Computed values

Crystal & Symmetry & System & Theory & Remark & Result \\
\hline
P vacancy decorated with F near the Al2O3 on In-terminated InP(001) interface & - & 2.0 Å into the InP from interface 1, the upper cation-terminated (001) face of InP against Al2O3 & r2SCAN meta-GGA & one site in one model; includes a wider rearrangement of the stack; its depth differs with its charge; not checked against measurements & binding energy (positive if bound) relative to interstitial F 9.1 Å into the InP, Fermi level at mid-gap of InP 1.66 eV; dissociation energy to interstitial F 9.1 Å inside the InP, Fermi level at the bottom of the InP conduction band 1.52 eV \\
a-InGaO (In:Ga = 1:5) & - & Ga atom (bonded to 4 O; 3.57 Å from the defect) at an O vacancy (charge +2; the missing O was bonded to 3 Ga; nearest metals Ga at 1.6 Å, Ga at 2.4 Å, Ga at 3.1 Å, In at 3.3 Å and Ga at 3.6 Å) & r2SCAN meta-GGA & such values missed their lab check; a learned potential made the glass; includes a lasting rearrangement of the glass & ⁷¹Ga NMR quadrupolar coupling parameter C_Q -27.0 MHz; quadrupolar asymmetry parameter ηQ 0.50 \\
corundum (aluminum(III) oxide) & - & defect pair of an interstitial H atom and Al-site Ga, net spin 0 μB at charge -1 and 1 μB at charge -2 & r²SCAN + one-dimensional multiphonon theory with HSE06 coupling & from an extrapolated curve; such values missed their lab check badly, and real capture can be far faster & direct nonradiative multiphonon electron capture cross section at T = 300 K, initial charge state -1 2.5e-21 cm² \\
a-InGaO (In:Ga = 1:2) & - & O atom (neighbours Ga at 1.86 Å (which has 5 O), Ga at 1.93 Å (5 O), In at 2.44 Å (6 O); 2.87 Å from the defect) at an O vacancy (charge +2; the missing O was bonded to 1 In and 2 Ga; nearest metals Ga at 2.1 Å, Ga at 2.4 Å, Ga at 2.8 Å, In at 3.2 Å and Ga at 3.4 Å), 1 eV broadening, energy scale calibrated to ZnO's measured peak & LAK with a full core hole on r²SCAN geometries & not checked against measurements; a learned potential made the glass; includes a lasting rearrangement of the glass & maximum cross-section σ_max of the 1st of 4 O K-edge absorption peaks 0.81 Mb; peak absorption cross section at the oxygen K edge (2nd peak out of 4) 0.84 Mb; oxygen K-edge X-ray absorption cross section at peak 3 of 4 0.66 Mb; cross section at the 4th of 4 maxima in the O K-edge XANES 0.44 Mb \\
rutile TiO2 & P42/mnm & Mn on Ti's site, charge +1, spin 2, about C1 symmetry, nucleus: O with 1 Mn at 1.89 Å and 2 Ti at 1.92 to 2.05 Å, 1.89 Å from the atom with the most spin, mean of 4 alike & r²SCAN on HSE06 geometries & a lower, rearranged state exists; in a test radical the isotropic part was over 25% off the all-electron value & isotropic ¹⁷O hyperfine constant A_iso -2.77 MHz; axial component of the ¹⁷O hyperfine tensor, (A∥ − A_iso)/2 2.89 MHz \\
reaction AlI3* → AlI2* + I* on Al-terminated γ-TiAl(110) precovered with 17.5 F per nm² & - & 1.37 nm² cell & harmonic transition-state theory on RPBE//rev-vdW-DF2 & the layer has a lower arrangement that the search missed; the surface itself rearranges; the layer rearranges into a lower form than its reference; the search may have missed a lower arrangement of the layer; may include a further rebuilding of the surface; the path may rise further; any barrier to entering the layer is left out; only an estimate, as no saddle converged; may be too fast, as any rise to the separated fragments isn't counted & log10 of the reactive sticking coefficient at 300 °C, neglecting site blocking by the layer -8.0 \\
a-InGaO (In:Ga = 2:1) & - & O atom (bonded to 2 In and 1 Ga; 3.88 Å from the defect) at interstitial H (charge +1; as a hydroxyl; nearest metals In at 2.5 Å, In at 2.5 Å, In at 2.6 Å, In at 2.9 Å and Ga at 3.0 Å) & r2SCAN meta-GGA & not checked against measurements; a learned potential made the glass; without the cell's charged background, about 0.2 eV higher per unit of positive charge; with the core hole its sign may differ & initial-state O 1s core-level binding energy shift relative to the O average in the defect-free film -0.22 eV; initial-state O 1s core-level binding energy shift relative to the same atom in the defect-free structure 0.09 eV \\
ordered Hf0.5Zr0.5O2 & Pc & defect pair of the O vacancy and Hf-site Sc, polar orthorhombic phase, Hf and Zr in alternate (001) planes, charge +2, spin 1/2, on the O site with 2 Hf and 1 Zr at a mean 2.11 Å, about C1 symmetry, nucleus: Sc with 6 O at 2.05 to 2.24 Å, part of the defect, 2.24 Å from the atom with the most spin & HSE06 hybrid DFT & not checked against measurements; the sign means little, as η is near 1 & e²qQ/h of ⁴⁵Sc -31.9 MHz; electric field gradient asymmetry parameter 0.92 \\
clean GaAs(110) & - & S atom (in F3S, which has no bond to the surface; bonded to 3 F) of reacted SF6 (split into F3S (with no bond to the surface) and 3 × F (on Ga)), coverage 0.74 per nm² & PBEsol ΔSCF on r²SCAN+rVV10 geometries & not checked against measurements; other products may be lower; less sure, as electrons probably drifted into a level that the hole pulls down; a charge-transfer final state, so the main line may lie higher & shift in S 2p3/2 core ionisation energy relative to sulfur attached to 6 F in SF6 gas -5.51 eV \\
Mn diffusion along the coincidence interface of Cu(111) with Ta-terminated WC-type TaN(0001) & - & matched at 4:3 surface cells, rotated by 30°, TaN strained by -0.6% and -0.6% & r2SCAN meta-GGA & this method missed its lab check; an idealized interface & total activation energy for diffusion along [-101] 1.20 eV; total activation energy for diffusion along [1-21] 1.20 eV; activation energy difference relative to bulk diffusion, along the easiest direction -0.69 eV; lowest grain-boundary diffusion activation energy relative to bulk, including the segregation energy -0.70 eV \\
hydroxylated β-Ga2O3(010), with 5.8 terminal OH and 5.8 bridging OH per nm² & - & O atom (in C2H3O2; bonded to C, and to Ga of the surface; one of 2 alike) of the adsorbed product of the step OH* + AcOH → OAc* + H2O, coverage 0.73 per nm² & HSE06 ΔSCF on r²SCAN+rVV10 geometries & its lab check passed, but had no case like this; the product may have lower forms & BE(O 1s) relative to E_vac of the surface prior to adsorption (single-line experimental calibration) 537.04 eV; binding energy offset of the oxygen 1s photoemission peak from the substrate's own peak 1.29 eV \\
H3PO4 attack on a Sc(OH)2(H2O)-NHSc(OH)2(H2O) cluster representing ScN with Sc–N bond rupture in aqueous medium & - & 3 further explicit waters, etchant at 1 mol/L, a path on which the metal first binds the new group & ωB97M-V/SMD//B3LYP-D4 & this method missed its lab check; the metal has fewer neighbors than in many solids, so may react far more easily than its film; the metal may hold too few waters; ωB97M-V's barriers on metals are below measured ones; forms with a further bridge, which can be much lower, were left out & Gibbs free energy of activation ΔG‡ at 25 °C for the greatest climb from the reactants or any previously reached minimum (whether or not on the path) 66.3 kJ/mol; decadic logarithm of the Eyring–Polanyi rate per bond in s⁻¹ at 25 °C with etchant at 1 mol dm⁻³ 1.2 \\
unsupported 4-cation-layer (001) slab cleaved from ferroelectric o-HfO2 (Pca21) & - & polar axis c, 1×2 cell, with 1 × (O²⁻ added on the positive face and O²⁻ taken off on the negative face) per 52 Å² cell & HSE06 on r²SCAN+rVV10 geometries & not checked against measurements; it may have no barrier to the lower form; only metastable & surface formation energy (mean of both faces) 1.9 J/m²; relative energy with the bulk monoclinic (P21/c) phase set to zero 864.6 meV per cation; vacuum level on the side the polarization points toward minus that on the opposite side -0.90 eV \\
a-InZnO (In:Zn = 1:2) & - & Zn atom (bonded to 5 O at 1.99 to 2.18 Å), defect-free, quenched sample 5 & r²SCAN with semicore states & such values missed their lab check; a learned potential made the glass & C_Q(⁶⁷Zn) 15.3 MHz \\
oxygen vacancy near the interface between amorphous Al2O3 and ZnO(11-20) & - & 5.6 Å into the ZnO from interface 2, at a site bonded to 4 Zn & HSE06 hybrid DFT & one site in one model; this method missed its lab check; includes rebonding & ΔQ (+2/0) 12.3 amu^½ Å \\
nickel monoaluminide & Pm-3m & in shear on (110) along [1-10], other stresses relaxed & r2SCAN meta-GGA & - & shear component of the Cauchy stress at an imposed shear strain of 42% 16.1 GPa; shear component of the Cauchy stress at an imposed shear strain of 45.5% 18.7 GPa \\
titanium(IV) carbide & Fm-3m & interstitial F atom, most stable site, F takes a site of C and pushes that atom out, F next to 6 Ti and 1 C, host C displaced off the lattice sites, F taken from F2 gas & RPBE on rescaled r²SCAN geometries & not checked against measurements & dissolution energy neglecting zero-point vibrations -0.57 eV; heat of solution with the ZPE correction calculated in r2SCAN -0.54 eV \\
OH-terminated α-cristobalite SiO2(101) with 4.9 OH nm⁻² as single silanols & - & reaction O-H* + W(NtBu)2(NMe2)2 → O-W(NtBu)(NHtBu)(NMe2)2* (addition across a double bond), 1.63 nm² cell & HSE06-D3(BJ)//r²SCAN+rVV10 with a ωB97M-V cluster correction & not checked against measurements & E_ads before reaction (negative = bound) -1.20 eV; energy of reaction from isolated reactants to product -1.61 eV \\
carbon & Fd-3m & O–vacancy pair, in its lowest form at each charge & HSE06 hybrid DFT & - & minimum principal component of the elastic dipole tensor for q = 0 (positive = expansive) -1.3 eV; intermediate eigenvalue of the elastic dipole tensor in charge state 0 (positive for lattice expansion) -1.3 eV; largest principal value of the elastic dipole tensor in charge state 0 (positive for lattice expansion) 6.8 eV \\
wurtzite zinc monoxide & P6_3mc & defect pair of Zn-site Na and Zn-site Ag, charge 0, spin 1, about Cs symmetry, nucleus: O with 2 Zn at 1.95 Å, 1 Ag at 2.06 Å and 1 Na at 2.24 Å, 2.06 Å from the atom with the most spin & PBEsol on HSE06 geometries & - & isotropic ¹⁷O hyperfine constant A_iso -14.1 MHz; axial component of the ¹⁷O hyperfine tensor, (A∥ − A_iso)/2 -20.2 MHz; e²qQ/h for ¹⁷O -5.00 MHz; local spin population from Voronoi analysis 0.314 electrons \\
amorphous In-Ga oxide (In:Ga = 1:1) & - & In atom (bonded to 6 O; 3.88 Å from the defect) at an O vacancy (charge +2; the missing O was bonded to 1 In and 2 Ga; nearest metals Ga at 2.2 Å, Ga at 2.3 Å, In at 2.5 Å, Ga at 2.8 Å and Ga at 3.6 Å) & r2SCAN meta-GGA & such values missed their lab check, which had only other elements; a learned potential made the glass & ¹¹⁵In nuclear quadrupole coupling constant (C_Q) 183 MHz; quadrupolar asymmetry parameter ηQ 0.70 \\
an O vacancy near the interface of orthorhombic Hf0.5Zr0.5O2(100) on amorphous Al2O3 & - & 1.9 Å into the amorphous Al2O3 from interface 2, at a site bonded to 3 Al & r2SCAN meta-GGA & one site in one model; not converged with the cell's size; a lower structure may be missing; the same calculation in HSE06 missed its lab check & Hubbard U of the defect level, U_eff, with q = +1 as the middle charge state -1.35 eV \\
individual O atom on the (0001) surface of Os & - & - & RPBE & not checked against measurements & ΔE_ads from the free atom (negative = exothermic) -5.318 eV \\
tetragonal strontium titanium trioxide & I4/mcm & Ti-site Cr, charge -1, spin 3/2, about C1 symmetry, nucleus: Ti with 6 O at 1.91 to 2.02 Å, 3.88 Å from the atom with the most spin, mean of 3 alike & HSE06 hybrid DFT & hardly checked against measurements for such a metal; some of the distortion may be the host's own; its structure isn't quite that of the measured centre & isotropic hyperfine parameter a for ⁴⁷Ti 0.86 MHz; A_dip(⁴⁷Ti) (A∥ = A_iso + 2A_dip) -0.02 MHz \\
silicon–oxygen bond rupture by F⁻ in water for the SiF3–OTi(OH)3 cluster representing titanium silicate & - & 3 further explicit waters, etchant at 1 mol/L, associative path & B3LYP-D4/C-PCM & this method missed its lab check; the metal has fewer neighbors than in many solids, so may react far more easily than its film; the metal may hold too few waters; forms with a further bridge, which can be much lower, were left out & Gibbs energy change at 25 °C on going from the structure at the foot of the ωB97M-V barrier to the one at its top 66.0 kJ/mol \\
ordered Mg0.5Zn0.5O & Pmc2_1 & Zn-site Ru, an ordered alloy & HSE06 hybrid DFT & - & Ru–O nearest-neighbour bond length for charge 0 2.08 Å; Ru off-site displacement, q = 0 0.19 Å \\
wurtzite AlN & P63mc & Ge on Al's site next to interstitial H, charge -1, spin 1/2, about Cs symmetry, nucleus: N with 3 Al at 1.85 to 1.89 Å and 1 Ge at 2.01 Å, 2.01 Å from the atom with the most spin, mean of 2 alike & PBEsol on HSE06 geometries & this charge is never the stable one & ¹⁴N Fermi contact hyperfine constant 36.1 MHz; axial part b of the ¹⁴N hyperfine interaction (A∥ = a_iso + 2b) 3.94 MHz; ¹⁴N NQCC 1.40 MHz; local spin population from Voronoi analysis 0.091 electrons \\
SiO2 film on Si3N4 & - & N atom (bonded to 3 Si at 1.68 to 1.86 Å; 2.9 Å from the defect's centre; 6.3 Å into the amorphous Si3N4 from the other interface) at an N vacancy (charge -3; 6.2 Å into the amorphous Si3N4 from the interface) in a stack & r²SCAN ΔSCF on HSE06 geometries & atoms' shifts narrowly missed their lab check; one small model of the interface; not converged with the cell's size & ΔEB(N 1s) relative to the same atom in the defect-free system -2.54 eV \\
gaseous MnBr3 & - & name: manganese tribromide & binary-encounter-Bethe (BEB) theory on Hartree-Fock orbitals with an ωB97M-V threshold & not checked against measurements; its ionization threshold is unsure & Maxwell-averaged electron ionisation rate coefficient ⟨σv⟩ at Te = 2 eV 3.4e-16 m³/s; Maxwell-averaged electron ionisation rate coefficient ⟨σv⟩ at Te = 3 eV 3.1e-15 m³/s \\
near-interface N vacancy in Si4O5N2/Si(001) & - & 3.0 Å into the amorphous Si4O5N2 from interface 2, at a site bonded to 3 Si & HISS & one site in one model; the defect moves or rebonds away from this site; its rebonding leaves an atom further out short of a bond; the same calculation in HSE06 missed its lab check & Et − Ev (+1/0), Si 0.75 eV; Et − Ev (0/-1), Si 0.94 eV \\
elementary reaction SiH3Cl* → SiH3* + Cl* on the Si-terminated (111) surface of C54-phase TiSi2 at a preadsorbed I coverage of 5.9 nm⁻² & - & 1.36 nm² cell & rev-vdW-DF2 & not checked against measurements; the surface itself rearranges; the layer has a lower arrangement that the search missed & energy of reaction with all species adsorbed separately -0.36 eV \\
Si(100)-(2×1), with one H on each dimer atom & - & reaction Si-H* + AlH3(NMe3) → Si-AlH2(NMe3)* + H2 (ligand exchange on a hydrogen-ended surface), 1.18 nm² cell & r²SCAN+rVV10 & not checked against measurements & activation energy Ea measured from the adsorbed state 1.16 eV; barrier height measured from the separated reactants 0.73 eV; reverse barrier from the adsorbed products 1.23 eV \\